Calculated properties

Crystal; System; Functional; Remark; Energy relative to AbC AbbA stacking [meV per unit cell]; Perpendicular distance between facing atomic planes of neighbouring layers [Å]; Electrostatic potential difference (vacuum above minus vacuum below) [mV]; Interlayer shear phonon frequency with the layers treated as rigid [cm-1]; Layer-breathing mode (LBM) frequency for rigid layers [cm-1]
a bilayer of GaSe-type GaInS2 (S-Ga-In-S from the bottom) on SnS2 in AbC BccB stacking; sites lettered from the bottom, anions in capitals, strained to a common lattice; optB86b-vdW; not checked against measurements; 3.37; 3.033; -307.0; 17.1; 31.4